Simulation summary

Task: estimate the AM05 result for the (100) surface of AuIn4 (C2/m) (9.1 Å film).
Answer: density of states within about 0.2 eV of the Fermi level 0.305 states/eV per atom

Task: estimate the vdW-DF-cx result for orthorhombic Zr<sub>2</sub>Ti<sub>2</sub>VN<sub>5</sub> (#44).
Answer: density of states within about 0.4 eV of the Fermi level 0.513 states/eV per atom, spin polarisation near the Fermi level 7.02 % and largest spin moment on one atom 0.431 μB

Task: estimate the HSEsol result for a (111)-oriented surface of cubic Cu<sub>2</sub>O (#224) (9.8 Å thick film).
Answer: calculated band gap 1.90 eV
Experiment gives bulk Cu2O (Pn-3m) a band gap of 2.2 eV (0 K).

Task: estimate the r²SCAN result for a 2D form of Mg<sub>2</sub>CaCl<sub>6</sub>.
Answer: ionization potential 8.62 eV

Q: What does PET-OMAD-S (machine-learned potential) give for a (0001)-oriented surface of hexagonal-diamond Ge (#194) (10.0 Å thick hydrogen-passivated film)?
A: The surface energy relative to the bulk and H2 molecules is 0.270 J/m².

Q: What does r²SCAN give for a (010)-oriented surface of orthorhombic YSc<sub>2</sub>InAlN<sub>5</sub> (#44) (6.9 Å thick film)?
A: The surface energy is 1.05 J/m2.

Q: What does r²SCAN give for the (110) surface of Al2PAs (Pmn21) (3.4 Å film)?
A: The calculated smallest direct gap is 3.054 eV.

Q: What does HSE give for a (100)-oriented surface of tetragonal NaCuSe (#129) (10.1 Å thick film)?
A: The calculated band gap is 1.11 eV.